With r²SCAN+SOC, we obtain for Sn$_2$AuSb$_2$ (100) [Aea2] (13.1 Å film) (remark: doubtful: it includes the strain energy of another functional's geometry) a surface energy of 0.0 J/m².

With r²SCAN, we obtain for Bi$_2$Sb$_2$STe$_5$ (010) [Cm] (6.4 Å film) (remark: doubtful: it includes the strain energy of another functional's geometry) a surface energy of 0.4 J/m².

With r²SCAN, we obtain for Al$_3$CuNiIr (110) [P4mm] (8.4 Å film) (remark: doubtful: it includes the strain energy of another functional's geometry) a surface energy of 1.7 J/m².

With r²SCAN, we obtain for bcc Mo (110) (8.9 Å film) a surface energy of 3.1 J/m². Measurements on Mo (bcc, Im-3m) find a mean surface energy of 2.2 J/m².